DFT results

| formula | space group | system | theory | remark | result |
|---|---|---|---|---|---|
| MgTiN2 | I4_1/amd | - | LDA (VWN) | - | average DOS within approximately ±0.2 eV of the Fermi level 0.029 states/eV per atom |
| Cu5Si | P-62m | -2% uniaxial strain along [11-20] | DFT (PBEsol) | - | average DOS within approximately ±0.2 eV of the Fermi level 0.304 states/eV per atom; energy relative to the unstrained structure 2.074 meV per atom; σ (uniaxial, tension positive) -2.362 GPa |
| Pt2CuIn | Pmmm | - | LAK | - | average DOS within approximately ±0.2 eV of the Fermi level 0.250 states/eV per atom; Fermi velocity averaged over the Fermi surface 9.421 10⁵ m/s; E − E(I4/mmm) 44.11 meV per atom |
| SrIrGe3 | I4mm | on the lattice of SrNiGe3 | HSE06 hybrid DFT | - | average DOS within approximately ±0.2 eV of the Fermi level 0.271 states/eV per atom |
| MgY2In | Fm-3m | on the lattice of MgSc2In | DFT-LDA | - | average DOS within approximately ±0.2 eV of the Fermi level 0.647 states/eV per atom; Fermi velocity averaged over the Fermi surface 2.487 10⁵ m/s |
| CaCu3 | R-3m | - | GAM | doubtful: it relaxed to a cell whose proportions differ from the given one's by over 8% | average DOS within approximately ±0.2 eV of the Fermi level 0.396 states/eV per atom; Fermi velocity averaged over the Fermi surface 8.019 10⁵ m/s |
| Gd2AsN | P4/mmm | - | HSE06 hybrid DFT | - | average DOS within approximately ±0.2 eV of the Fermi level 0.032 states/eV per atom; spin polarisation near the Fermi level 89.28 %; maximum local spin moment 7.047 μB |
| hexagonal TaB2 | - | +1.2% biaxial strain in the (10-10) plane | SCAN | - | average DOS within approximately ±0.2 eV of the Fermi level 0.336 states/eV per atom; Fermi velocity averaged over the Fermi surface 8.921 10⁵ m/s; energy relative to the unstrained structure 5.038 meV per atom; ⟨σ_∥⟩ (tension positive) 7.681 GPa |
| ThSi2-type YSi2 | I41/amd | - | rMS-RPBEl | - | average DOS within approximately ±0.2 eV of the Fermi level 0.376 states/eV per atom |
| BiInSb2Se6 | Imm2 | - | DFT (PBEsol) | doubtful | average DOS within approximately ±0.2 eV of the Fermi level 0.401 states/eV per atom |
| GaAl2N2P | P3m1 | -0.75% uniaxial strain along [11-20] | HSE06 hybrid DFT | - | average DOS within approximately ±0.2 eV of the Fermi level 0.038 states/eV per atom |
| NiCu3In2 | P-3m1 | - | r2SCAN meta-GGA | - | average DOS within approximately ±0.2 eV of the Fermi level 0.299 states/eV per atom |
| HfPbS3Te | P3m1 | - | HSE06 hybrid DFT | - | average DOS within approximately ±0.2 eV of the Fermi level 0.318 states/eV per atom |
| V6AlSb | Pm-3 | - | WC | - | average DOS within approximately ±0.2 eV of the Fermi level 1.609 states/eV per atom |
| Ni2Au | Fd-3m | - | AM05 | - | average DOS within approximately ±0.2 eV of the Fermi level 0.983 states/eV per atom |
| ZrAgGa2 | P4/mmm | +1.5% biaxial strain in the (001) plane | HSE06 hybrid DFT | - | average DOS within approximately ±0.2 eV of the Fermi level 0.287 states/eV per atom; Fermi velocity averaged over the Fermi surface 7.778 10⁵ m/s; energy relative to the unstrained structure 3.865 meV per atom; ⟨σ_∥⟩ (tension positive) 2.410 GPa |
| BaCu2Sn | R-3m | - | WC | - | average DOS within approximately ±0.2 eV of the Fermi level 0.397 states/eV per atom; Fermi velocity averaged over the Fermi surface 6.059 10⁵ m/s |
| PtCuAl6 | P4/mmm | - | HISS+SOC | - | average DOS within approximately ±0.2 eV of the Fermi level 0.311 states/eV per atom |
| D022 VAl3 | I4/mmm | +0.5% biaxial strain in the (110) plane | WC | - | average DOS within approximately ±0.2 eV of the Fermi level 0.252 states/eV per atom; Fermi velocity averaged over the Fermi surface 1.996 10⁵ m/s |
| In4AlN2As3 | R3m | - | DFT (PBEsol) | - | average DOS within approximately ±0.2 eV of the Fermi level 0.138 states/eV per atom |
| TaPt | P4/nmm | - | HSE06 hybrid DFT | - | average DOS within approximately ±0.2 eV of the Fermi level 0.325 states/eV per atom; Fermi velocity averaged over the Fermi surface 6.865 10⁵ m/s |
| HfSi | Pnma | on the lattice of TiSi | r2SCAN meta-GGA | - | average DOS within approximately ±0.2 eV of the Fermi level 0.179 states/eV per atom |
| YRhPO | P4/nmm | - | HSE06 hybrid DFT | - | average DOS within approximately ±0.2 eV of the Fermi level 0.311 states/eV per atom |
| InB4N3As2 | R3m | - | vdW-DF2 | - | average DOS within approximately ±0.2 eV of the Fermi level 0.071 states/eV per atom |
| TaV2SiC4 | P3m1 | -1% biaxial strain in the (10-10) plane | DFT (PBEsol) | - | average DOS within approximately ±0.2 eV of the Fermi level 0.604 states/eV per atom; energy relative to the unstrained structure 2.639 meV per atom; ⟨σ_∥⟩ (tension positive) -3.689 GPa |
| TiRhAg2 | I4/mmm | at 3 GPa | PBEsol+SOC | - | average DOS within approximately ±0.2 eV of the Fermi level 0.415 states/eV per atom; Fermi velocity averaged over the Fermi surface 4.048 10⁵ m/s |
| Y2CdCu3 | P4mm | - | HSE03+SOC | - | average DOS within approximately ±0.2 eV of the Fermi level 0.270 states/eV per atom |
| FePt2Ni | P4/mmm | -0.75% uniaxial strain along [001] | DFT (PBEsol) | - | average DOS within approximately ±0.2 eV of the Fermi level 0.885 states/eV per atom; Fermi velocity averaged over the Fermi surface 3.255 10⁵ m/s; spin polarisation near the Fermi level -54.81 %; maximum local spin moment 3.165 μB; energy relative to the unstrained structure 0.448 meV per atom; σ (uniaxial, tension positive) -1.449 GPa |
| Y2In3Al3 | Pmmm | - | r2SCAN meta-GGA | - | average DOS within approximately ±0.2 eV of the Fermi level 0.409 states/eV per atom |
| HfP2 | P6/mmm | - | DFT-LDA | - | average DOS within approximately ±0.2 eV of the Fermi level 0.663 states/eV per atom; Fermi velocity averaged over the Fermi surface 7.072 10⁵ m/s |
| Pb2ZnSe2Te | P-3m1 | on the lattice of Pb2CdSe2Te | WC | - | average DOS within approximately ±0.2 eV of the Fermi level 0.017 states/eV per atom |
| Hf2TiSe3Te3 | P3m1 | - | rVV10 | - | average DOS within approximately ±0.2 eV of the Fermi level 0.302 states/eV per atom |